Computed values

Task: estimate the HSE06-D3(BJ)//r²SCAN+rVV10 result for the reaction SiHCl(g) + H* → SiH2Cl* (insertion in a surface bond) at a surface Si atom on H-covered Si(111) (1.15 nm² cell) (remark: its k-points omit Γ, so the gap may be too wide).
Answer: calculated gap between the highest occupied and lowest unoccupied levels of the unreacted thin slab (surface states included) 1.68 eV, pre-reaction HOMO level of the slab relative to E$_{vac}$ -5.24 eV, lowest unoccupied orbital energy of the unreacted slab on the vacuum scale -3.56 eV, calculated gap between the highest occupied and lowest unoccupied levels of the thin slab at the transition state (surface states included) 1.67 eV and calculated band gap of the thin slab with adsorbed products (surface states included) 1.68 eV

Task: estimate the HSE06-D3(BJ)//r²SCAN+rVV10 result for the etch step (*O)2SnF2 + HF(g) + H2O(g) → (*O)SnF3···*OH + H2O(g) (HF adding across the Sn-O back bond, with H2O as the proton's relay; once the site has reacted with 1 HF; Sn in place of the reacting Si atom; the site also has a dative bond to *OH) on (101) surface of α-cristobalite SiO$_2$ with a single-silanol density of 4.9 nm⁻² (computational cell spanning 1.63 nm² in the surface plane) (remark: the saddle covers only a later part of the step).
Answer: calculated gap between the highest occupied and lowest unoccupied levels of the thin slab at the TS, including surface states 6.73 eV